Computed values

Crystal, Space group, Functional, Remark, Mixing energy relative to HfSn3O8 and HfGe3O8 in the P2/m structure [meV atom⁻¹]
HfSnGe2O8, P2/m, rSCAN, doubtful: it includes the strain energy of another functional's geometry, 26.61